crystal, symmetry, case, method, remark, result
gas-phase protolysis Pt(CH3)3Cp + HCl → Pt(CH3)2CpCl + CH4, -, -, r2SCAN-D4//ωB97X-D3(BJ), the same calculation in ωB97M-V missed its lab check on activation energies, "ΔHTS (298 K, singlet, step 2 of 2, vs. separated reactants) 110.9 kJ mol⁻¹"
Al, Fm-3m, "interstitial N, most stable site, N next to 4 Al, N taken from NH3 with release of H2", r2SCAN+rVV10 on rescaled r2SCAN geometries, the same calculation in r2SCAN missed its lab check on heats of solution, solution energy E_sol excluding zero-point energy 0.08 eV; energy of dissolution (r2SCAN ZPVE included) -0.33 eV
an SnS-type monolayer of SnS, -, "at +4% strain along the zigzag axis with the other axis held, in a form with the polar displacement turned along the zigzag axis, on the polar form's lattice", DFT (LDA), not checked against measurements; the polar form is unstable, total-energy difference E − E(polar) -15.64 meV per 4-atom cell
gaseous ZnFBr, -, name: bromofluorozinc, ωB97X-D3(BJ), -, "harm. freq. (mode 1/4, ascending) 125 cm^-1; harm. freq. (mode 2/4, ascending) 126 cm^-1; harm. freq. (mode 3/4, ascending) 311 cm^-1; harm. freq. (mode 4/4, ascending) 688 cm^-1"
"aluminum–gallium co-doped tetragonal Hf0.5Zr0.5O2 (P42/nmc), on 6.25% and 6.25% of cation sites respectively, with 3.12% of O sites vacant as compensation", -, "fully relaxed, single Hf14Zr14Al2Ga2O62 SQS", r2SCAN+rVV10, "not checked against measurements; the tetragonal cell is distorted, and is tetragonal only on average", ε∞ (mean) 4.67
"HCOOH/Ge(100)-p(2×2), clean surface with buckled dimers", -, "molecular adsorbate, areal density 0.78 nm⁻²", RPBE-D3//r2SCAN+rVV10, the same calculation in r2SCAN+rVV10 missed its lab check, Ead (negative values indicate attraction to the surface) -0.48 eV
gas-phase reaction FeCp(SiH3)(CO)2 → Fe(SiH3)(CO)2 + Cp, -, -, CCSD(T)//PBE0-D3(BJ), not checked against measurements; a ground state's spin is unsure; a large T1 diagnostic, bond-breaking enthalpy at 298 K 477.3 kJ mol⁻¹
the reaction SiH2Cl2* → SiH2Cl* + Cl* on Co/Si-terminated CoSi(100) precovered with 8.5 Cl per nm², -, 1.17 nm² cell, RPBE//rev-vdW-DF2, "the layer rearranges into a higher form than its reference, and a lower one may exist; it binds differently on the clean surface", "transition-state energy relative to that on the clean surface, both referenced to the gas phase 4.75 eV"
the reaction SiH2OCH3* → SiHOCH3* + H* on Si-terminated TaSi2(10-12), -, -, rev-vdW-DF2, this method missed its lab check; the surface itself rearranges, forward activation barrier from the adsorbed reactant 0.35 eV
H–Si(100)(2×1) with one Si–H bond per dimer atom, -, "band of the N-C stretch of CH2 bonded to C and N (mixed with the N-C stretch of CH3 bonded to N; skeletal bend at Hf bonded to three N and Si; the higher in wavenumber of 2 such; 3 modes per cell) at the reacting site after the step Si-H* + Hf(NEtMe)4 → Si-Hf(NEtMe)3* + HNEtMe, A_cell = 1.2 nm²", DFT-PBEsol, "not checked against measurements; the product may have lower forms; rough, from few k-points", per-cell infrared absorption intensity summed over x and y in the surface plane 68 km/mol
β-Si3N4(0001) with 6.0 NH2 and 6.0 NH per nm², -, "band of the scissor of NH2 bonded to two Si (one mode per cell) at the reacting site after the step N-MoF5* + NH3 → N-MoF4(NH2)* + HF (earlier: MoF6 binds at N-H and loses F as HF; one surface proton had also moved), 1.5 nm² cell", r2SCAN+rVV10, not checked against measurements; the product may have lower forms, surface-normal component of the infrared intensity per cell 32 km/mol
zirconium disilicide, "Cmcm, orthorhombic", "native Si interstitial (Si_i), non-split, open-site interstitial, lowest E_f of those found", PBEsol + dilute-defect thermodynamics with r2SCAN vibrations, not checked against measurements, "log10 of the equilibrium defect concentration per lattice site at 400 °C in the stoichiometric crystal -20.2; log10 ceq (per lattice site) at 400 °C, Si-rich by 0.2 at.% -17.0; log10 ceq (per lattice site) at 400 °C, Zr-rich by 0.2 at.% -27.1"
bare anatase TiO2(101), -, "O atom (bonded to H and C; donating an H bond to O) of intact adsorbed HCOOH, coverage 0.86 per nm²", r2SCAN+rVV10, -, bond length d(O-H) 1.03 Å; bond length d(O-C) 1.29 Å; d(H···O) of the donated H-bond 1.51 Å; z − z(top heavy atom of the adsorbate-free surface) 2.1 Å
ferroelectric Pca2_1 Hf0.5Zr0.5O2(001) film sandwiched between W(110) electrodes under short-circuit conditions, -, "8 cation planes thick, ordered alloy, bcc W strained to fit the film, abrupt single-domain model, polarization counted from cubic fluorite, with 1/2 O added and 1/2 H added for each outermost cation at its top interface, at the bottom electrode", LDA on r2SCAN+rVV10 geometries, the same calculation in r2SCAN+rVV10 missed its lab check; includes any change in the interface's bonding, ΔφBn on switching P from pointing toward the electrode to pointing away from it -0.29 eV
rhombohedral lithium niobate, "R3c, rhombohedral", Y replacing Nb (Y_Nb), DFT-r2SCAN, -, QTAIM charge of the Y atom with the defect in the +4 charge state 2.27 e; QTAIM charge of the Y atom with the defect in the +2 charge state 2.25 e; QTAIM charge of the Y atom with the defect in the -2 charge state 2.24 e
"MFM capacitor at 0 V (ferroelectric: tetragonal P4mm BaTiO3 (001), both electrodes: Al (001))", -, "16 cation planes thick, ending in TiO2 below and BaO above, fcc Al strained to fit the film, abrupt single-domain model, polarized toward the top interface, polarity named as it started, planes counted from the interface that the polarization points away from", r2SCAN+rVV10, not checked against measurements; the film lost most of its polarization as it relaxed; an electrode reconstructed, average cation Bader charge in cation layer 1 2.02 e; average cation Bader charge in cation layer 2 1.56 e; average cation Bader charge in cation layer 3 2.26 e; average cation Bader charge in cation layer 4 1.56 e; average cation Bader charge in cation layer 5 2.27 e; average cation Bader charge in cation layer 6 1.56 e
wurtzite ZnO, P63mc, "Co on Zn's site, in the growth that favours it most, with chemical potentials relative to the elements of 0 eV for Co and -0.85 eV for Zn", r2SCAN with HSE06 band edges, not checked against measurements, E_form at the VBM (q = +1) -1.25 eV; E_form at the VBM (q = 0) 0.19 eV; formation energy for EF in the middle of the band gap 0.03 eV
Pd interstitial in a-Ru50Ta50, -, "relaxed from the largest voids, site-averaged", PBEsol on r2SCAN geometries, the same calculation in r2SCAN missed its lab check; a learned potential made the glass; other atoms move most in some hops; single hops understate the barrier to diffusion, activation energy of the lowest-barrier elementary jump 1.02 eV
non-crystalline In–Ga–Zn oxide with [In]:[Ga]:[Zn] = 1:3:6, -, "O atom (of a hydroxyl; neighbours Zn at 2.02 Å (which has 4 O), In at 2.20 Å (6 O), In at 2.26 Å (6 O); H at 1.002 Å; 1.0 Å from the defect) at interstitial H (charge -1; as a hydroxyl; nearest metals Zn at 2.4 Å, Zn at 2.7 Å, In at 2.7 Å, In at 2.7 Å and In at 2.8 Å)", LAK ΔSCF on r2SCAN geometries, "a learned potential made the glass; metals trap two of the electrons, and in HSE06 such forms are almost never as stable as charge +1; includes a lasting rearrangement of the glass; without the cell's charged background, about 0.2 eV higher per unit of positive charge", O 1s core-level shift (CLS) from the mean O binding energy in the pristine film 0.73 eV
two-atom system of uncharged P and Ca in free space, -, "screened-to-unscreened ratio of the internuclear potential, for the lowest state found", scalar-relativistic r2SCAN, not checked against measurements, screening function at r = 0.45 Å 0.0985; screening function at r = 0.5 Å 0.0819; screening function at r = 0.6 Å 0.0595; screening function at r = 0.7 Å 0.0457; screening function at r = 0.8 Å 0.0353; screening function at r = 0.9 Å 0.0261
"polar orthorhombic (Pca21) HfO2 with La on 12.5% of the cation sites, Ti on 6.25% of the cation sites and compensating vacancies on 3.12% of the O sites", -, "stress-free, one quasi-random Hf26La4Ti2O62 cell", r2SCAN+rVV10, not checked against measurements; the polar phase is strongly distorted, a-axis lattice constant 5.278 Å; lattice parameter b 5.115 Å; lattice parameter c 5.108 Å
one phosphorus atom incorporated substitutionally on the silicon sublattice of tetragonal MoSi2 at 2.3 Å below the Mo/Si-terminated (110) surface, -, -, r2SCAN+rVV10 on rescaled rev-vdW-DF2 geometries, the same calculation in rev-vdW-DF2 missed its lab check on pure metals, "ΔE_sub (P from PH3(g) − 3/2 H2(g), Si to Si(s)) -0.08 eV; solute segregation energy (zero at the corresponding site 4.5 Å deep, negative where this site is more stable) -0.11 eV"
stack of two antiparallel ZrSe2 monolayers slipping from the AbC AcB to the AbC BaC stacking sequence, -, "under a normal load of 1 GPa, stacking sequence read from the bottom, uppercase = anion", optB86b-vdW, not checked against measurements, "lattice constant (fixed at the monolayer value) 3.763 Å; change in the electrostatic potential jump, upper minus lower vacuum -197.1 mV; switchable P_2D (half the absolute change in vertical dipole per area) 0.872 pC/m; monolayer 2D elastic constant C11 67.9 N/m; monolayer 2D elastic constant C12 13.0 N/m"
amorphous In-Ga-Zn oxide (In:Ga:Zn = 1:1:2), -, "In atom (bonded to 6 O; 3.68 Å from the defect) at an O vacancy holding one H (charge +1; as H on metal; the missing O was bonded to 1 In, 1 Ga and 2 Zn; nearest metals In at 2.0 Å, Zn at 2.3 Å, Zn at 2.4 Å, Ga at 2.7 Å and Zn at 3.5 Å)", HSE06 on r2SCAN geometries, "such values missed their lab check, which had only other elements; a learned potential made the glass; includes a lasting rearrangement of the glass", nuclear quadrupole interaction constant C_Q(¹¹⁵In) 241 MHz